DFT results

| Formula | Symmetry | Case | Method | Result |
|---|---|---|---|---|
| Zr₃S₅Se | P1 | selenium-site tellurium (TeSe), substituted fraction x = 1/4 | LDA | calculated widest gap near the Fermi level 0.552 eV; calculated gap between filled and empty levels 0.552 eV |
| Ta₂CN (11-20) | P3m1 | d_slab = 9.7 Å | LDA | calculated band gap 0.00 eV |